Simulation summary

α-cristobalite SiO2(101) with 4.9 single silanols per nm², reaction O-H* + SiMe2(OMe)2 → O-SiMe2(OMe)* + MeOH (first ligand exchange), 1.63 nm² cell by transition-state theory on RPBE//r2SCAN+rVV10 (remark: r2SCAN+rVV10 missed its lab check on barriers; a higher saddle may lie on the way) → log10(k_f/s⁻¹) at 100 °C starting from the adsorbed pre-reaction complex -8.7
bare Ge(100), with buckled dimers (p(2×2)), reaction SiH3* → SiH2* + H* (further dissociation; following SiH3(NiPr2) → SiH3* + NiPr2*; the grafted Si is bonded to one Ge of the surface), 1.28 nm² cell by transition-state theory on rev-vdW-DF2//r2SCAN+rVV10 (remark: not checked against measurements; a lower path may exist; a spin crossing wasn't calculated; a structure isn't fully relaxed; its electronic state is in doubt) → log₁₀ of the first-order rate constant for barrier crossing at 100 °C, in s⁻¹ -4.8, log₁₀ of the first-order rate constant for barrier crossing at 200 °C, in s⁻¹ -1.0, log₁₀ of the first-order rate constant for barrier crossing at 300 °C, in s⁻¹ 1.5, log₁₀ of the first-order rate constant for barrier crossing at 400 °C, in s⁻¹ 3.3
β-Si3N4(0001) (NH2: 6.0/nm², NH: 6.0/nm²), reaction N-H* + B(OMe)3 → N-B(OMe)2* + MeOH (first ligand exchange), 1.50 nm² cell by transition-state theory on r2SCAN+rVV10 (remark: this method missed its lab check on barriers) → log10(k_f/s⁻¹) at 100 °C starting from the adsorbed pre-reaction complex -2.2, log10(k_f/s⁻¹) at 200 °C starting from the adsorbed pre-reaction complex 0.7, log10(k_f/s⁻¹) at 300 °C starting from the adsorbed pre-reaction complex 2.6, log10(k_f/s⁻¹) at 400 °C starting from the adsorbed pre-reaction complex 3.9
bare (0001) face of alpha-phase Al2O3, ligand transfer O* + TiF4 → O-TiF3* + F*, which hands F to a top Al atom (originally bonded to 3 O), 1.37 nm² cell by transition-state theory on rev-vdW-DF2//r2SCAN+rVV10 (remark: not checked against measurements; a higher saddle may lie on the way) → log10 of the rate coefficient in s⁻¹ for crossing the activation barrier from the adsorbed state, 150 °C 12.0
Si(110) with every top Si atom bearing a single F, etch step (*Si)SiF3 + Br(g) → *Si• + SiBrF3(g) (Br• breaking the last Si-Si back bond; once the site has reacted with 2 F2), 1.25 nm² cell by transition-state theory on HSE06-D3(BJ)//r2SCAN+rVV10 (remark: this method missed its lab check on barriers; a lower path may exist; semilocal DFT tends to lower or remove radicals' barriers) → log10 of the rate coefficient in s⁻¹ for crossing the activation barrier from the adsorbed state, 25 °C 0.6, log10 of the rate coefficient in s⁻¹ for crossing the activation barrier from the adsorbed state, 250 °C 5.6
hydroxylated monoclinic HfO2(-111), with 2.3 terminal OH and 2.3 bridging OH per nm², reaction O-H* + SnI4 → O-SnI3* + HI (first ligand exchange), 1.31 nm² cell by transition-state theory on rev-vdW-DF2//r2SCAN+rVV10 (remark: r2SCAN+rVV10 missed its lab check on barriers; the products lie above the transition state) → lg(k/s⁻¹) from an intermediate at 100 °C 3.1, lg(k/s⁻¹) from an intermediate at 200 °C 5.4, lg(k/s⁻¹) from an intermediate at 300 °C 6.8, lg(k/s⁻¹) from an intermediate at 400 °C 7.9